Calculated properties

* interface between amorphous Sn₂Ta₂O₉ and GaN: DFT-r2SCAN (remark: a learned potential made the glass) gate dielectric density 6.648 g/cm³, ε_inf (insulator) 3.878
* junction between NaSbO3 and Ca0.5Sr0.5TiO3 on Ca0.5Sr0.5TiO3(001): a dielectric-dependent hybrid + spin-orbit coupling (remark: this method failed a lab check: barrier for electrons) conduction band lineup (second layer measured from the first layer) 1.143 eV
* tetragonal Mg₂NF(001)/tetragonal SrHCl(001) interface: r2SCAN+rVV10 with HSE06 band edges valence band lineup (film measured from the substrate) 1.40 eV, conduction band lineup (film measured from the substrate) 0.03 eV
* I-42m Zr3GeO8(001) on C2/c BiVO4(010): r2SCAN+rVV10 W_sep 2.11 J m⁻², minimum atom–atom distance between film and substrate 2.21 angstrom, interfacial dipole energy -0.15 eV